DFT results

At the r²SCAN level, orthorhombic AuAg (Pmma) shows a magnetic moment of 0.00 μ_B/atom. At the r²SCAN+rVV10 level, rhombohedral Hf8B3Te6 (R-3m) shows a ρ_calc of 10.45 g cm⁻³, an energy above the lowest-energy combination of other phases of 52 meV/atom, a cohesive energy per atom of 5.99 eV atom⁻¹ and a total density of states (TDOS) at EF of 0.51 per eV per atom.